We ran DFT-PBEsol on Al5P4As (space group I-4) and found that its transverse speed of sound in a polycrystal is 4.091 km/s and its elastic Debye temperature is 491.8 K. We ran DFT-PBEsol on Na2S3Si (space group Cmc2_1, no. 36) and found that its transverse speed of sound in a polycrystal is 2.416 km/s and its elastic Debye temperature is 280.8 K. When HgPb2I3Cl (space group Cm) is calculated with DFT-PBEsol, the transverse speed of sound in a polycrystal is 0.680 km/s and the elastic Debye temperature is 63.46 K. We ran DFT-PBEsol on CeCuOSe (space group P4/nmm, no. 129) and found that its transverse speed of sound in a polycrystal is 2.297 km/s and its elastic Debye temperature is 299.7 K. When NbNiIrPt (space group Pmmm) is calculated with AM05, the transverse speed of sound in a polycrystal is 2.967 km/s and the elastic Debye temperature is 408.1 K. When Cd3Zn2Se3STe (space group Cm) is calculated with SevenNet-l3i5 (machine-learned potential), the transverse speed of sound in a polycrystal is 1.787 km/s and the elastic Debye temperature is 197.9 K. When Pb3SbY4Zr4 (space group I4mm, no. 107) is calculated with PET-MAD-S 1.6 (machine-learned potential), the transverse speed of sound in a polycrystal is 2.192 km/s and the elastic Debye temperature is 242.6 K. When ScInZr4N6 (space group C2/m) is calculated with PET-OMat-S (machine-learned potential), the transverse speed of sound in a polycrystal is 4.295 km/s and the elastic Debye temperature is 616.7 K.